Simulation summary

Crystal; Symmetry; Theory; Result
ZrMnIr2; No. 123; r2SCAN; "Zr 4d partial density of states at the Fermi level per eV per Zr atom 0.20; Mn 3d partial density of states at the Fermi level per eV per Mn atom 0.20; Ir 5d partial density of states at the Fermi level per eV per Ir atom 0.23"
rhombohedral Gd2Fe17; R-3m; r2SCAN; "Gd 5d partial density of states at the Fermi level per eV per Gd atom 0.29; Gd 4f partial density of states at the Fermi level per eV per Gd atom 0.012; Fe 3d partial density of states at the Fermi level per eV per Fe atom 0.39"
PtAgZn2; No. 47; r2SCAN; "Pt 5d partial density of states at the Fermi level per eV per Pt atom 0.21; Ag 4d partial density of states at the Fermi level per eV per Ag atom 0.048; Zn 3d partial density of states at the Fermi level per eV per Zn atom 0.007"
Y2Zn5Al; No. 63; r2SCAN; "Y 4d partial density of states at the Fermi level per eV per Y atom 1.07; Zn 3d partial density of states at the Fermi level per eV per Zn atom 0.011; Al 3p partial density of states at the Fermi level per eV per Al atom 0.59"